DFT results

With r²SCAN+rVV10, we obtain for the reaction MoOF3* + H2 → MoHOF2* + HF on TiN(111) covered by a full O layer sitting where the next N layer would be, one-third H-terminated, with the O-MoOF3* formed by O-H* + MoOF4 → O-MoOF3* + HF (0.93 nm² cell) (remark: the reference surface relaxed to a lower form) a H–F separation at the saddle point for the bond that forms of 1.20 angstrom, a Mo–H separation at the saddle point for the bond that forms of 1.88 angstrom, a H-H distance at the transition state, for a bond that the reaction breaks of 0.99 angstrom, a d_TS(Mo–F) of the bond cleaved in the reaction of 2.20 angstrom, a lower bound on the imaginary frequency of the transition state of 823 1/cm and a zero-point correction to the TS energy referenced to the separated reactants of 0.11 eV.